DFT results

Pd3Ni4 (space group R3m), (11-20) surface, 6.6 Å film; DFT-r2SCAN; WF: 4.46 eV
Pt3GeBi5, slab cut parallel to the (10-10) plane, thickness: approx. 11 Å, indexing: ordered cell; DFT (LDA); WF: 4.48 eV
MoVS4, neutral sulfur-site vacancy (next to 1 Mo and 2 V) in a sheet, 36-site supercell; DFT-PBEsol; WF: 5.73 eV
AgCu2Al (space group P4mm), (110) face, 10.9 Å thin film; DFT-r2SCAN; WF: 4.67 eV
Sr2IrO3 (space group Immm), (100) face, 7.3 Å thin film; BEEF-vdW; WF: 2.89 eV
Sc2Ir3Zn (space group P-3m1), (10-10) face, 11.5 Å thin film; optB86b-vdW; WF: 4.01 eV
Sc6Se2S3 (space group C2/m), (010) face, 16.4 Å thin film; DFT (LDA); WF: 3.61 eV
BaAg2GaGe (space group P4/nmm), (100) face, 6.8 Å thin film; DFT (LDA); WF: 3.34 eV
Co3PdNi2 (space group P4/mmm), (101) face, 4.9 Å thin film; HISS (remark: doubtful); WF: 4.35 eV
Ta2RuAl3 (space group P63/mmc), (10-10) face, 4.4 Å thin film; DFT-r2SCAN; WF: 3.94 eV
Mn3CoSi (space group P213), (001) face, 11.9 Å thin film; DFT-PBEsol (remark: doubtful: the cells may be in different spin or electronic states, so their differences needn't come from the stated change); WF: 4.34 eV
SrCaAuAg (space group F-43m), (110) face, 10.5 Å thin film; DFT-HSE06; WF: 2.52 eV
MgTaGe, slab cut parallel to the (001) plane, ≈14-Å-thick layer with the outermost Mg substituted by Cd, indices in the ordered crystal's lattice basis; PBEsol+SOC; WF: 4.47 eV
La3Pt3P2 (space group Cmcm), (010) surface, 11.0 Å film; rev-vdW-DF2; WF: 3.68 eV
LaPtRhGe2 (space group P4/nmm), (100) face, 4.3 Å thin film; DFT-HSE06; WF: 3.88 eV
ScZnSn (space group Pnma), (001) face, 12.3 Å thin film; DFT (LDA); WF: 4.13 eV